Relaxed structures from a DFT study of Ge at the (11-23)[1-100] symmetric tilt grain boundary in hcp Ru

They can include metastable forms and reference structures, such as a clean host or a free molecule. Learned potentials proposed many of the starting structures, and made any amorphous part.

A periodic cell (1 Ge and 155 Ru atoms), relaxed in r2SCAN with the first 21 atoms held:
156
Lattice="7.0255 -5.8839 0 7.0255 5.8839 0 0 0 26.038" pbc="T T T"
Ru 4.684 -3.165 0
Ru 9.367 -3.165 0
Ru 7.025 2.719 0
Ru 1.209 0.243 0.578
Ru 5.892 0.243 0.578
Ru 10.576 0.243 0.578
Ru 6.915 -2.147 1.208
Ru 4.573 3.737 1.208
Ru 9.257 3.737 1.208
Ru 6.079 -4.632 1.687
Ru 3.737 1.252 1.687
Ru 8.42 1.252 1.687
Ru 7.972 -4.632 24.351
Ru 5.631 1.252 24.351
Ru 10.314 1.252 24.351
Ru 7.135 -2.147 24.83
Ru 4.794 3.737 24.83
Ru 9.478 3.737 24.83
Ru 3.475 0.243 25.46
Ru 8.159 0.243 25.46
Ru 12.842 0.243 25.46
Ru 4.517 -1.293 2.035
Ru 9.2 -1.292 2.028
Ru 6.855 4.596 2.033
Ru 8.399 -3.757 2.558
Ru 6.058 2.13 2.56
Ru 10.741 2.13 2.56
Ru 2.163 -0.33 3.079
Ru 6.848 -0.334 3.083
Ru 11.535 -0.329 3.078
Ru 6.058 -2.786 3.598
Ru 3.719 3.099 3.597
Ru 8.401 3.089 3.604
Ru 6.858 -5.276 4.078
Ru 4.514 0.608 4.077
Ru 9.198 0.61 4.082
Ru 3.723 -1.873 4.538
Ru 8.402 -1.871 4.531
Ru 6.066 4.01 4.538
Ru 2.159 1.545 5.031
Ru 6.845 1.54 5.039
Ru 11.527 1.537 5.036
Ru 1.386 -0.919 5.54
Ru 6.064 -0.928 5.522
Ru 10.755 -0.925 5.522
Ru 6.849 -3.405 6.018
Ru 4.509 2.482 6.018
Ru 9.193 2.477 6.02
Ru 3.714 0.001 6.514
Ru 8.402 -0.011 6.52
Ru 13.086 -0.004 6.514
Ru 4.507 -2.478 6.999
Ru 9.199 -2.46 6.978
Ru 6.85 3.399 7.004
Ru 1.372 0.903 7.472
Ru 6.045 0.936 7.491
Ru 10.766 0.935 7.49
Ru 2.152 -1.548 7.998
Ru 6.837 -1.522 7.967
Ru 11.525 -1.547 7.985
Ru 6.05 -4.031 8.472
Ru 3.747 1.862 8.486
Ru 8.402 1.872 8.48
Ru 4.514 -0.619 8.942
Ru 9.196 -0.587 8.924
Ru 6.856 5.267 8.947
Ru 3.708 -3.103 9.428
Ge 8.364 -3.129 9.364
Ru 6.056 2.783 9.431
Ru 6.838 0.33 9.938
Ru 11.521 0.321 9.93
Ru 2.166 0.302 9.978
Ru 6.027 -2.127 10.484
Ru 10.757 -2.143 10.462
Ru 8.397 3.741 10.475
Ru 6.82 -4.64 11.009
Ru 4.516 1.279 11.005
Ru 9.188 1.266 10.999
Ru 3.748 -1.265 11.334
Ru 8.385 -1.296 11.325
Ru 6.031 4.625 11.334
Ru 4.556 -3.752 11.818
Ru 9.222 -3.719 11.811
Ru 6.911 2.138 11.815
Ru 1.206 -0.251 12.434
Ru 5.894 -0.261 12.442
Ru 10.592 -0.278 12.416
Ru 7.015 -2.729 13.043
Ru 4.705 3.143 13.045
Ru 9.367 3.152 13.026
Ru 3.474 -0.252 13.599
Ru 8.179 -0.249 13.568
Ru 12.844 -0.245 13.606
Ru 4.795 -3.738 14.229
Ru 9.49 -3.747 14.206
Ru 7.139 2.139 14.229
Ru 5.628 -1.256 14.713
Ru 10.317 -1.256 14.703
Ru 7.977 4.63 14.705
Ru 7.195 -4.597 15.059
Ru 4.852 1.284 15.059
Ru 9.531 1.289 15.058
Ru 3.313 -2.132 15.58
Ru 8.003 -2.137 15.573
Ru 5.652 3.75 15.581
Ru 2.518 0.328 16.099
Ru 7.207 0.324 16.094
Ru 11.888 0.329 16.101
Ru 5.649 -3.099 16.618
Ru 10.331 -3.101 16.613
Ru 7.99 2.781 16.616
Ru 4.85 -0.611 17.101
Ru 9.536 -0.614 17.095
Ru 7.192 5.272 17.098
Ru 7.985 -4.012 17.559
Ru 5.645 1.871 17.562
Ru 10.328 1.871 17.563
Ru 2.522 -1.545 18.053
Ru 7.206 -1.545 18.053
Ru 11.89 -1.545 18.055
Ru 3.296 0.924 18.548
Ru 7.982 0.923 18.546
Ru 12.665 0.922 18.549
Ru 4.855 -2.482 19.041
Ru 9.54 -2.482 19.037
Ru 7.198 3.401 19.039
Ru 0.963 -0.002 19.529
Ru 5.647 -0.001 19.53
Ru 10.33 -0.002 19.528
Ru 7.197 -3.407 20.018
Ru 4.855 2.476 20.018
Ru 9.539 2.476 20.018
Ru 3.297 -0.928 20.509
Ru 7.981 -0.93 20.508
Ru 12.665 -0.929 20.509
Ru 2.522 1.542 21.005
Ru 7.207 1.541 21.005
Ru 11.89 1.541 21.005
Ru 5.643 -1.875 21.498
Ru 10.327 -1.874 21.498
Ru 7.986 4.009 21.497
Ru 7.192 -5.277 21.96
Ru 4.85 0.607 21.959
Ru 9.534 0.607 21.959
Ru 7.991 -2.786 22.442
Ru 5.649 3.098 22.442
Ru 10.333 3.097 22.443
Ru 2.518 -0.333 22.957
Ru 7.202 -0.332 22.957
Ru 11.886 -0.333 22.957
Ru 5.651 -3.757 23.479
Ru 3.309 2.126 23.48
Ru 7.994 2.127 23.479
Ru 4.852 -1.292 24.008
Ru 9.535 -1.293 24.008
Ru 7.193 4.592 24.008

A slab (1 Ge and 156 Ru atoms, net moment 2.7 μB), relaxed in r2SCAN with the first 21 atoms held:
157
Lattice="7.0255 -5.8839 0 7.0255 5.8839 0 0 0 37.92" pbc="T T F"
Ru 7.97 -4.627 17.519
Ru 5.629 1.257 17.519
Ru 10.313 1.257 17.519
Ru 7.13 -2.144 17.993
Ru 4.789 3.74 17.993
Ru 9.473 3.74 17.993
Ru 3.472 0.247 18.628
Ru 8.156 0.247 18.628
Ru 12.84 0.247 18.628
Ru 4.683 -3.158 19.201
Ru 9.366 -3.158 19.201
Ru 7.024 2.726 19.201
Ru 1.205 0.25 19.782
Ru 5.889 0.25 19.782
Ru 10.573 0.25 19.782
Ru 6.915 -2.14 20.409
Ru 4.573 3.744 20.409
Ru 9.257 3.744 20.409
Ru 6.074 -4.626 20.891
Ru 3.732 1.258 20.891
Ru 8.415 1.258 20.891
Ge 1.018 0.653 6.004
Ru 7.171 -2.782 6.458
Ru 9.527 3.041 6.478
Ru 4.868 3.139 6.479
Ru 3.265 -0.32 6.912
Ru 7.957 -0.315 6.93
Ru 12.674 -0.291 6.903
Ru 9.586 -3.652 7.341
Ru 4.858 -3.661 7.367
Ru 7.207 2.18 7.366
Ru 5.606 -1.214 7.774
Ru 10.298 -1.193 7.777
Ru 7.955 4.654 7.752
Ru 4.861 1.253 8.234
Ru 9.561 1.262 8.273
Ru 7.189 -4.598 8.357
Ru 3.294 -2.155 8.766
Ru 7.986 -2.162 8.772
Ru 5.647 3.731 8.776
Ru 2.506 0.326 9.248
Ru 7.183 0.318 9.249
Ru 11.874 0.336 9.242
Ru 5.618 -3.058 9.761
Ru 10.326 -3.069 9.751
Ru 7.973 2.8 9.752
Ru 4.861 -0.595 10.24
Ru 9.542 -0.614 10.242
Ru 7.212 5.277 10.236
Ru 5.63 1.872 10.741
Ru 10.315 1.867 10.747
Ru 7.984 -4.015 10.765
Ru 2.509 -1.547 11.221
Ru 7.196 -1.542 11.228
Ru 11.882 -1.542 11.22
Ru 3.294 0.929 11.695
Ru 7.98 0.926 11.7
Ru 12.667 0.928 11.7
Ru 4.854 -2.473 12.205
Ru 9.541 -2.468 12.206
Ru 7.194 3.4 12.199
Ru 0.956 0.009 12.698
Ru 5.637 0.011 12.693
Ru 10.326 0.014 12.698
Ru 7.192 -3.399 13.193
Ru 4.849 2.484 13.187
Ru 9.533 2.482 13.186
Ru 3.292 -0.926 13.669
Ru 7.978 -0.926 13.673
Ru 12.661 -0.926 13.669
Ru 2.52 1.546 14.163
Ru 7.203 1.544 14.162
Ru 11.889 1.546 14.162
Ru 5.639 -1.871 14.661
Ru 10.323 -1.875 14.658
Ru 7.979 4.011 14.658
Ru 7.189 -5.274 15.126
Ru 4.846 0.61 15.126
Ru 9.53 0.612 15.128
Ru 7.988 -2.779 15.609
Ru 5.646 3.104 15.607
Ru 10.33 3.105 15.606
Ru 2.512 -0.327 16.122
Ru 7.196 -0.326 16.123
Ru 11.88 -0.326 16.123
Ru 5.647 -3.752 16.642
Ru 3.305 2.131 16.642
Ru 7.989 2.13 16.641
Ru 4.848 -1.286 17.171
Ru 9.531 -1.285 17.17
Ru 7.19 4.598 17.17
Ru 4.514 -1.284 21.236
Ru 9.197 -1.284 21.236
Ru 6.855 4.6 21.236
Ru 8.397 -3.751 21.764
Ru 6.055 2.133 21.764
Ru 10.738 2.133 21.764
Ru 2.165 -0.325 22.285
Ru 6.849 -0.325 22.285
Ru 11.533 -0.325 22.285
Ru 6.061 -2.779 22.797
Ru 3.719 3.105 22.797
Ru 8.402 3.105 22.797
Ru 6.857 -5.274 23.284
Ru 4.515 0.61 23.284
Ru 9.199 0.61 23.284
Ru 3.724 -1.869 23.748
Ru 8.408 -1.869 23.748
Ru 6.066 4.015 23.748
Ru 2.16 1.55 24.238
Ru 6.844 1.55 24.238
Ru 11.527 1.55 24.238
Ru 1.385 -0.917 24.731
Ru 6.068 -0.917 24.731
Ru 10.752 -0.917 24.731
Ru 6.853 -3.392 25.218
Ru 4.511 2.492 25.218
Ru 9.195 2.492 25.218
Ru 3.724 0.007 25.717
Ru 8.407 0.007 25.717
Ru 13.091 0.007 25.717
Ru 4.51 -2.477 26.213
Ru 9.194 -2.477 26.213
Ru 6.852 3.407 26.213
Ru 1.381 0.932 26.687
Ru 6.065 0.932 26.687
Ru 10.749 0.932 26.687
Ru 2.16 -1.534 27.176
Ru 6.843 -1.534 27.176
Ru 11.527 -1.534 27.176
Ru 6.079 -4.006 27.674
Ru 3.737 1.878 27.674
Ru 8.421 1.878 27.674
Ru 4.506 -0.597 28.173
Ru 9.189 -0.597 28.173
Ru 6.848 5.287 28.173
Ru 3.713 -3.075 28.661
Ru 8.397 -3.075 28.661
Ru 6.055 2.809 28.661
Ru 2.178 0.325 29.123
Ru 6.861 0.325 29.123
Ru 11.545 0.325 29.123
Ru 6.091 -2.137 29.664
Ru 10.775 -2.137 29.664
Ru 8.433 3.747 29.664
Ru 6.817 -4.616 30.136
Ru 4.475 1.268 30.136
Ru 9.159 1.268 30.136
Ru 3.74 -1.195 30.556
Ru 8.424 -1.195 30.556
Ru 6.082 4.689 30.556
Ru 4.489 -3.706 30.973
Ru 9.173 -3.706 30.973
Ru 6.831 2.178 30.973
Ru 1.385 -0.274 31.426
Ru 6.069 -0.274 31.426
Ru 10.752 -0.274 31.426

A slab (1 Ge and 155 Ru atoms, net moment 1.9 μB), relaxed in r2SCAN with the first 21 atoms held:
156
Lattice="7.0255 -5.8839 0 7.0255 5.8839 0 0 0 37.92" pbc="T T F"
Ru 7.97 -4.627 17.519
Ru 5.629 1.257 17.519
Ru 10.313 1.257 17.519
Ru 7.13 -2.144 17.993
Ru 4.789 3.74 17.993
Ru 9.473 3.74 17.993
Ru 3.472 0.247 18.628
Ru 8.156 0.247 18.628
Ru 12.84 0.247 18.628
Ru 4.683 -3.158 19.201
Ru 9.366 -3.158 19.201
Ru 7.024 2.726 19.201
Ru 1.205 0.25 19.782
Ru 5.889 0.25 19.782
Ru 10.573 0.25 19.782
Ru 6.915 -2.14 20.409
Ru 4.573 3.744 20.409
Ru 9.257 3.744 20.409
Ru 6.074 -4.626 20.891
Ru 3.732 1.258 20.891
Ru 8.415 1.258 20.891
Ge 5.701 0.653 6.004
Ru 7.185 -2.843 6.478
Ru 4.83 3.103 6.458
Ru 9.551 3.138 6.479
Ru 3.306 -0.291 6.904
Ru 7.949 -0.32 6.912
Ru 12.641 -0.315 6.93
Ru 7.244 2.232 7.341
Ru 4.865 -3.704 7.366
Ru 9.541 -3.661 7.367
Ru 5.613 -1.23 7.752
Ru 10.29 -1.214 7.774
Ru 7.956 4.691 7.777
Ru 9.545 1.253 8.234
Ru 7.219 -4.621 8.273
Ru 4.847 1.285 8.357
Ru 3.305 -2.153 8.776
Ru 7.977 -2.155 8.766
Ru 5.644 3.722 8.772
Ru 2.507 0.336 9.243
Ru 7.19 0.326 9.248
Ru 11.866 0.318 9.249
Ru 5.632 -3.084 9.752
Ru 10.301 -3.058 9.761
Ru 7.984 2.814 9.751
Ru 4.87 -0.607 10.236
Ru 9.545 -0.595 10.24
Ru 7.2 5.27 10.242
Ru 7.974 -4.017 10.747
Ru 10.313 1.872 10.741
Ru 5.642 1.868 10.765
Ru 2.514 -1.542 11.22
Ru 7.193 -1.547 11.221
Ru 11.879 -1.542 11.229
Ru 3.299 0.928 11.7
Ru 7.977 0.929 11.695
Ru 12.664 0.926 11.7
Ru 4.853 -2.484 12.199
Ru 9.538 -2.473 12.205
Ru 7.199 3.416 12.206
Ru 0.959 0.014 12.698
Ru 5.639 0.009 12.699
Ru 10.321 0.011 12.693
Ru 7.192 -3.402 13.186
Ru 4.85 2.485 13.193
Ru 9.533 2.484 13.187
Ru 3.294 -0.926 13.669
Ru 7.976 -0.926 13.669
Ru 12.662 -0.926 13.673
Ru 2.521 1.546 14.162
Ru 7.204 1.546 14.163
Ru 11.887 1.544 14.162
Ru 5.637 -1.873 14.658
Ru 10.322 -1.872 14.661
Ru 7.981 4.009 14.658
Ru 7.189 -5.272 15.128
Ru 4.847 0.61 15.126
Ru 9.53 0.61 15.126
Ru 7.988 -2.779 15.607
Ru 5.647 3.105 15.609
Ru 10.33 3.104 15.607
Ru 2.513 -0.327 16.123
Ru 7.196 -0.327 16.122
Ru 11.88 -0.326 16.122
Ru 5.648 -3.754 16.641
Ru 3.305 2.132 16.643
Ru 7.989 2.131 16.643
Ru 4.848 -1.286 17.17
Ru 9.532 -1.286 17.171
Ru 7.19 4.598 17.17
Ru 4.513 -1.283 21.235
Ru 9.198 -1.284 21.238
Ru 6.855 4.6 21.234
Ru 8.397 -3.749 21.763
Ru 6.055 2.134 21.766
Ru 10.739 2.133 21.764
Ru 2.163 -0.324 22.285
Ru 6.849 -0.325 22.286
Ru 11.532 -0.326 22.284
Ru 6.06 -2.782 22.801
Ru 3.72 3.104 22.799
Ru 8.4 3.104 22.796
Ru 6.856 -5.269 23.283
Ru 4.515 0.609 23.286
Ru 9.198 0.609 23.282
Ru 3.722 -1.867 23.745
Ru 8.409 -1.87 23.747
Ru 6.065 4.017 23.746
Ru 2.161 1.548 24.238
Ru 6.844 1.551 24.239
Ru 11.526 1.555 24.236
Ru 1.382 -0.916 24.729
Ru 6.069 -0.914 24.736
Ru 10.754 -0.917 24.729
Ru 6.851 -3.387 25.222
Ru 4.511 2.479 25.226
Ru 9.195 2.489 25.216
Ru 3.723 0.002 25.721
Ru 8.405 0.006 25.717
Ru 13.089 0.005 25.721
Ru 4.511 -2.479 26.202
Ru 9.192 -2.477 26.204
Ru 6.848 3.409 26.21
Ru 1.385 0.931 26.685
Ru 6.066 0.933 26.699
Ru 10.748 0.933 26.681
Ru 2.153 -1.543 27.177
Ru 6.844 -1.528 27.193
Ru 11.526 -1.526 27.175
Ru 6.079 -3.988 27.69
Ru 3.737 1.878 27.672
Ru 8.404 1.871 27.666
Ru 4.512 -0.601 28.192
Ru 9.193 -0.605 28.165
Ru 6.848 5.294 28.165
Ru 3.705 -3.074 28.627
Ru 8.397 -3.081 28.661
Ru 6.061 2.808 28.656
Ru 2.18 0.333 29.115
Ru 11.548 0.322 29.127
Ru 6.819 0.339 29.177
Ru 6.101 -2.143 29.667
Ru 10.753 -2.13 29.667
Ru 8.441 3.743 29.663
Ru 6.815 -4.614 30.143
Ru 4.491 1.282 30.065
Ru 9.173 1.263 30.115
Ru 3.69 -1.25 30.541
Ru 8.463 -1.21 30.503
Ru 6.079 4.677 30.54
Ru 4.474 -3.685 30.933
Ru 9.175 -3.722 30.976
Ru 6.868 2.195 30.954
Ru 1.39 -0.256 31.423
Ru 10.763 -0.274 31.433

A slab (156 Ru atoms, net moment 1.7 μB), relaxed in r2SCAN with the first 21 atoms held:
156
Lattice="7.0255 -5.8839 0 7.0255 5.8839 0 0 0 37.92" pbc="T T F"
Ru 7.97 -4.627 17.519
Ru 5.629 1.257 17.519
Ru 10.313 1.257 17.519
Ru 7.13 -2.144 17.993
Ru 4.789 3.74 17.993
Ru 9.473 3.74 17.993
Ru 3.472 0.247 18.628
Ru 8.156 0.247 18.628
Ru 12.84 0.247 18.628
Ru 4.683 -3.158 19.201
Ru 9.366 -3.158 19.201
Ru 7.024 2.726 19.201
Ru 1.205 0.25 19.782
Ru 5.889 0.25 19.782
Ru 10.573 0.25 19.782
Ru 6.915 -2.14 20.409
Ru 4.573 3.744 20.409
Ru 9.257 3.744 20.409
Ru 6.074 -4.626 20.891
Ru 3.732 1.258 20.891
Ru 8.415 1.258 20.891
Ru 5.62 0.665 6.003
Ru 7.192 -2.799 6.466
Ru 4.879 3.112 6.487
Ru 9.533 3.146 6.5
Ru 3.328 -0.333 6.898
Ru 7.927 -0.286 6.935
Ru 12.642 -0.305 6.926
Ru 9.554 -3.673 7.348
Ru 7.216 2.2 7.302
Ru 4.869 -3.683 7.374
Ru 5.634 -1.202 7.755
Ru 10.303 -1.212 7.777
Ru 7.93 4.668 7.77
Ru 9.563 1.253 8.233
Ru 7.219 -4.606 8.273
Ru 4.836 1.26 8.311
Ru 3.303 -2.153 8.796
Ru 7.983 -2.157 8.765
Ru 5.654 3.731 8.796
Ru 2.505 0.336 9.24
Ru 11.867 0.32 9.247
Ru 7.194 0.329 9.264
Ru 10.307 -3.063 9.742
Ru 7.982 2.814 9.743
Ru 5.634 -3.089 9.759
Ru 4.868 -0.61 10.25
Ru 9.544 -0.593 10.244
Ru 7.207 5.275 10.239
Ru 7.977 -4.017 10.74
Ru 10.316 1.868 10.74
Ru 5.635 1.867 10.753
Ru 2.51 -1.545 11.222
Ru 7.194 -1.543 11.221
Ru 11.878 -1.546 11.232
Ru 3.298 0.926 11.699
Ru 7.981 0.931 11.704
Ru 12.665 0.929 11.706
Ru 4.854 -2.482 12.199
Ru 9.539 -2.472 12.198
Ru 7.199 3.419 12.207
Ru 0.958 0.013 12.697
Ru 5.64 0.009 12.701
Ru 10.321 0.011 12.696
Ru 7.192 -3.404 13.184
Ru 4.85 2.481 13.187
Ru 9.535 2.485 13.187
Ru 3.295 -0.926 13.67
Ru 7.975 -0.926 13.67
Ru 12.662 -0.929 13.67
Ru 2.52 1.546 14.161
Ru 7.204 1.546 14.164
Ru 11.888 1.541 14.162
Ru 5.638 -1.871 14.663
Ru 10.322 -1.872 14.659
Ru 7.981 4.01 14.661
Ru 7.189 -5.271 15.126
Ru 4.847 0.611 15.128
Ru 9.53 0.611 15.127
Ru 7.988 -2.777 15.606
Ru 5.646 3.104 15.608
Ru 10.33 3.104 15.606
Ru 2.514 -0.326 16.123
Ru 7.196 -0.327 16.122
Ru 11.881 -0.327 16.121
Ru 5.647 -3.753 16.641
Ru 3.305 2.132 16.642
Ru 7.989 2.132 16.643
Ru 4.848 -1.287 17.171
Ru 9.532 -1.286 17.17
Ru 7.19 4.599 17.172
Ru 4.513 -1.283 21.235
Ru 9.198 -1.284 21.237
Ru 6.855 4.6 21.233
Ru 8.397 -3.749 21.763
Ru 6.055 2.134 21.766
Ru 10.739 2.133 21.764
Ru 2.163 -0.324 22.285
Ru 6.85 -0.325 22.286
Ru 11.533 -0.326 22.284
Ru 6.06 -2.782 22.801
Ru 3.72 3.104 22.799
Ru 8.4 3.104 22.796
Ru 6.856 -5.269 23.283
Ru 4.516 0.609 23.286
Ru 9.198 0.609 23.282
Ru 3.722 -1.867 23.745
Ru 8.409 -1.87 23.747
Ru 6.065 4.018 23.745
Ru 2.161 1.549 24.237
Ru 6.844 1.552 24.239
Ru 11.527 1.555 24.236
Ru 1.382 -0.916 24.729
Ru 6.069 -0.914 24.736
Ru 10.754 -0.917 24.729
Ru 6.851 -3.387 25.222
Ru 4.511 2.48 25.226
Ru 9.195 2.489 25.216
Ru 3.724 0.002 25.721
Ru 8.406 0.007 25.717
Ru 13.09 0.005 25.72
Ru 4.512 -2.479 26.202
Ru 9.192 -2.477 26.204
Ru 6.848 3.409 26.21
Ru 1.386 0.932 26.685
Ru 6.066 0.933 26.699
Ru 10.749 0.934 26.681
Ru 2.153 -1.542 27.176
Ru 6.845 -1.528 27.193
Ru 11.526 -1.526 27.175
Ru 6.08 -3.988 27.69
Ru 3.738 1.879 27.672
Ru 8.405 1.872 27.667
Ru 4.513 -0.601 28.192
Ru 9.194 -0.605 28.165
Ru 6.849 5.294 28.165
Ru 3.706 -3.073 28.627
Ru 8.398 -3.081 28.66
Ru 6.061 2.808 28.657
Ru 2.18 0.333 29.115
Ru 11.548 0.323 29.127
Ru 6.819 0.34 29.177
Ru 6.102 -2.142 29.667
Ru 10.754 -2.129 29.667
Ru 8.441 3.744 29.663
Ru 6.815 -4.614 30.143
Ru 4.491 1.282 30.064
Ru 9.174 1.263 30.115
Ru 3.691 -1.249 30.54
Ru 8.463 -1.21 30.503
Ru 6.08 4.678 30.54
Ru 4.475 -3.685 30.933
Ru 9.176 -3.721 30.976
Ru 6.869 2.196 30.954
Ru 1.39 -0.255 31.423
Ru 10.764 -0.273 31.433

A slab (1 Ge and 155 Ru atoms, net moment 0.6 μB), relaxed in r2SCAN with the first 21 atoms held:
156
Lattice="7.0255 -5.8839 0 7.0255 5.8839 0 0 0 37.92" pbc="T T F"
Ru 7.97 -4.627 17.519
Ru 5.629 1.257 17.519
Ru 10.313 1.257 17.519
Ru 7.13 -2.144 17.993
Ru 4.789 3.74 17.993
Ru 9.473 3.74 17.993
Ru 3.472 0.247 18.628
Ru 8.156 0.247 18.628
Ru 12.84 0.247 18.628
Ru 4.683 -3.158 19.201
Ru 9.366 -3.158 19.201
Ru 7.024 2.726 19.201
Ru 1.205 0.25 19.782
Ru 5.889 0.25 19.782
Ru 10.573 0.25 19.782
Ru 6.915 -2.14 20.409
Ru 4.573 3.744 20.409
Ru 9.257 3.744 20.409
Ru 6.074 -4.626 20.891
Ru 3.732 1.258 20.891
Ru 8.415 1.258 20.891
Ru 7.197 -2.757 6.491
Ru 4.855 3.127 6.491
Ru 9.539 3.127 6.491
Ru 3.278 -0.302 6.943
Ru 7.962 -0.302 6.943
Ru 12.645 -0.302 6.943
Ru 4.871 -3.678 7.36
Ru 9.554 -3.678 7.36
Ru 7.213 2.206 7.36
Ru 5.604 -1.213 7.781
Ru 10.288 -1.213 7.781
Ru 7.946 4.671 7.781
Ru 7.219 -4.616 8.257
Ru 4.878 1.268 8.257
Ru 9.561 1.268 8.257
Ru 3.307 -2.157 8.791
Ru 7.99 -2.157 8.791
Ru 5.649 3.727 8.791
Ru 2.5 0.327 9.254
Ru 7.184 0.327 9.254
Ru 11.867 0.327 9.254
Ru 5.635 -3.075 9.743
Ru 10.319 -3.075 9.743
Ru 7.977 2.809 9.743
Ru 4.867 -0.603 10.242
Ru 9.55 -0.603 10.242
Ru 7.208 5.281 10.242
Ru 7.973 -4.014 10.745
Ru 5.631 1.87 10.745
Ru 10.315 1.87 10.745
Ru 2.511 -1.544 11.229
Ru 7.195 -1.544 11.229
Ru 11.878 -1.544 11.229
Ru 3.299 0.928 11.701
Ru 7.982 0.928 11.701
Ru 12.666 0.928 11.701
Ru 4.856 -2.476 12.199
Ru 9.539 -2.476 12.199
Ru 7.198 3.408 12.199
Ru 0.956 0.012 12.697
Ru 5.64 0.012 12.698
Ru 10.324 0.012 12.697
Ru 7.192 -3.4 13.188
Ru 4.851 2.484 13.188
Ru 9.534 2.484 13.188
Ru 3.294 -0.926 13.672
Ru 7.978 -0.926 13.672
Ru 12.661 -0.926 13.672
Ru 2.52 1.545 14.162
Ru 7.204 1.545 14.162
Ru 11.887 1.545 14.162
Ru 5.639 -1.873 14.659
Ru 10.322 -1.873 14.659
Ru 7.98 4.011 14.659
Ru 7.189 -5.273 15.127
Ru 4.847 0.611 15.127
Ru 9.531 0.611 15.127
Ru 7.988 -2.779 15.607
Ru 5.646 3.104 15.607
Ru 10.33 3.104 15.607
Ru 2.513 -0.327 16.122
Ru 7.197 -0.327 16.122
Ru 11.88 -0.327 16.122
Ru 5.647 -3.752 16.641
Ru 3.305 2.131 16.642
Ru 7.989 2.131 16.642
Ru 4.848 -1.286 17.17
Ru 9.532 -1.286 17.17
Ru 7.19 4.598 17.17
Ru 4.514 -1.284 21.236
Ru 9.198 -1.284 21.236
Ru 6.855 4.601 21.233
Ru 8.397 -3.75 21.764
Ru 6.055 2.134 21.763
Ru 10.739 2.133 21.764
Ru 2.165 -0.324 22.286
Ru 6.85 -0.326 22.287
Ru 11.532 -0.325 22.284
Ru 6.061 -2.781 22.8
Ru 3.72 3.104 22.799
Ru 8.402 3.107 22.795
Ru 6.858 -5.271 23.284
Ru 4.515 0.609 23.285
Ru 9.198 0.611 23.282
Ru 3.725 -1.867 23.747
Ru 8.409 -1.87 23.749
Ru 6.065 4.017 23.744
Ru 2.162 1.549 24.24
Ru 6.845 1.553 24.233
Ru 11.528 1.554 24.238
Ru 1.385 -0.918 24.733
Ru 6.07 -0.915 24.734
Ru 10.752 -0.916 24.728
Ru 6.853 -3.393 25.22
Ru 4.511 2.488 25.22
Ru 9.198 2.492 25.21
Ru 3.727 0.005 25.726
Ru 8.404 0.007 25.717
Ru 13.092 0.004 25.723
Ru 4.515 -2.482 26.211
Ru 9.19 -2.476 26.213
Ru 6.849 3.413 26.214
Ru 1.385 0.933 26.693
Ru 6.06 0.934 26.677
Ru 10.749 0.931 26.679
Ru 2.158 -1.535 27.181
Ru 6.84 -1.534 27.197
Ru 11.533 -1.536 27.175
Ru 6.078 -4.005 27.68
Ru 3.733 1.879 27.666
Ru 8.423 1.886 27.652
Ru 4.513 -0.592 28.189
Ru 9.187 -0.595 28.173
Ru 6.851 5.284 28.169
Ru 3.721 -3.064 28.653
Ru 8.396 -3.077 28.677
Ru 6.063 2.804 28.676
Ru 2.185 0.319 29.134
Ru 11.539 0.314 29.122
Ru 6.859 0.361 29.081
Ru 6.097 -2.156 29.682
Ru 10.742 -2.12 29.66
Ru 8.446 3.737 29.669
Ru 6.81 -4.634 30.148
Ru 4.452 1.308 30.094
Ru 9.187 1.274 30.101
Ru 8.44 -1.193 30.545
Ru 3.725 -1.242 30.568
Ru 6.072 4.667 30.552
Ru 4.486 -3.746 30.958
Ru 9.156 -3.713 30.986
Ru 6.88 2.172 30.999
Ru 1.357 -0.275 31.432
Ge 6.001 -0.284 31.415
Ru 10.768 -0.286 31.435
